ordered MoS0.75Se1.25 [P3m1], P3m1 atomic arrangement with 30% mixed pairs by PBE+D3(BJ) => ΔE relative to the P3m1 ordered structure (15% unlike pairs) -2.487 meV atom⁻¹